Computed values

At the RPA@r2SCAN level, RbNaPtH2 (space group #160) shows an E_form of -0.3 eV/atom.
At the HSE level, In4GaAsBi4 (space group #44) (remark: doubtful: it includes the strain energy of another functional's geometry) shows an E_form of -0.1 eV/atom.